Computed values

| crystal | space group | functional | result |
|---|---|---|---|
| rhombohedral B2 La1 O6 Rh1 | R-3 | r²SCAN | m* of holes parallel to the (001) plane 3.0 mₑ; m_h* (∥ c) 3.4 mₑ |
| tetragonal Ba1 Ce2 Fe1 S5 | I4/mcm | r²SCAN | zz component of the Ba electric-field-gradient tensor in its principal axis system -3.47 ×10²¹ V/m²; EFG asymmetry parameter η at the Ba site 0.05; abs(C_Q) for Ba 19.8 MHz; maximum barium nuclear quadrupole resonance (NQR) frequency 9.92 MHz; zz component of the Fe electric-field-gradient tensor in its principal axis system 11.1 ×10²¹ V/m²; EFG asymmetry parameter η at the Fe site 0.28 |
| AlTaO4 | Cmmm | r²SCAN | effective mass of electrons 0.96 mₑ |
| orthorhombic Cs2 Te5 | Cmcm | HSE06 | calculated E_g^dir 0.91 eV; calculated band-gap energy (incl. SOC) 0.82 eV; calculated minimum vertical band gap in the presence of SOC 0.82 eV |
| orthorhombic Co1 Hf4 Ni3 | Pmm2 | r²SCAN | net spin moment 0.00 μB/atom |
| KLuMo2O8 | P-3m1 | HSE06 | calculated E_g^dir 5.56 eV; calculated band-gap energy (incl. SOC) 5.53 eV; calculated minimum vertical band gap in the presence of SOC 5.53 eV |
| monoclinic ordered CuInSe0.5S1.5 | C2 | r²SCAN shifted to the HSE06 gap | refractive index in the long-wavelength limit 2.81; ion-clamped dielectric constant 7.90; n at 589 nm 2.92; Δn(λ → ∞) 0.058; Δn(589 nm) 0.072; direct-transition absorption onset at α = 1 × 10⁴ cm⁻¹ 1.13 eV |
| orthorhombic Au2 Pd3 Ta1 | Cmmm | r²SCAN | bulk modulus B_0 192 GPa |